DFT results

formula; case; functional; remark; ¹⁷O isotropic hyperfine coupling constant [MHz]; smallest-magnitude ¹⁷O A-tensor principal component [MHz]; oxygen-17 principal hyperfine parameter A of intermediate magnitude [MHz]; largest-magnitude principal value of the ¹⁷O hyperfine tensor [MHz]
InGaZnO4 in the amorphous state; "O atom (neighbours In at 2.08 Å (which has 5 O), In at 2.08 Å (5 O), In at 2.18 Å (5 O); 2.66 Å from the defect) at an O vacancy (charge +1; the missing O was bonded to 2 In and 2 Zn; nearest metals Zn at 1.9 Å, In at 2.1 Å, In at 2.4 Å, Ga at 3.0 Å and Zn at 3.4 Å)"; HSE06 on r2SCAN geometries; "not checked against measurements; a learned potential made the glass; it may ionize in a larger cell; this form is never the stable one in HSE06"; -48.1; -39.7; -39.9; -64.8
a-GaZnO (Ga:Zn = 1:1); "O atom (neighbours Ga at 1.89 Å (which has 4 O), Zn at 2.02 Å (3 O), Ga at 2.04 Å (4 O), Zn at 2.19 Å (4 O); 2.15 Å from the defect) at an O vacancy (charge +1; the missing O was bonded to 1 Ga and 2 Zn; nearest metals Ga at 1.6 Å, Zn at 1.9 Å, Zn at 1.9 Å, Zn at 3.4 Å and Zn at 3.5 Å)"; HSE06 on r2SCAN geometries; "not checked against measurements; a learned potential made the glass; this form is never the stable one in HSE06"; -79.1; -70.0; -70.3; -96.9
amorphous indium gallium zinc oxide with an atomic ratio of In:Ga:Zn = 1:3:2; "O atom (neighbours Ga at 1.84 Å (which has 5 O), Zn at 1.93 Å (4 O), Zn at 1.96 Å (4 O); 2.49 Å from the defect) at interstitial H (charge 0; as H on metal; nearest metals Zn at 1.8 Å, Ga at 1.9 Å, Ga at 2.8 Å, Ga at 2.8 Å and Zn at 3.1 Å)"; HSE06 on r2SCAN geometries; "a learned potential made the glass; this form is never the stable one in HSE06"; -5.2; 16.2; 17.0; -48.7
a-GaZnO (Ga:Zn = 2:1); "O atom (neighbours Ga at 1.83 Å (which has 4 O), Ga at 1.86 Å (3 O), Zn at 2.07 Å (4 O); 2.73 Å from the defect) at an O vacancy (charge +1; the missing O was bonded to 3 Ga; nearest metals Ga at 1.6 Å, Ga at 1.9 Å, Ga at 2.2 Å, Zn at 3.4 Å and Ga at 3.5 Å)"; LAK on r2SCAN geometries; "not checked against measurements; a learned potential made the glass; this form is never the stable one in HSE06"; -34.5; -23.5; -23.7; -56.3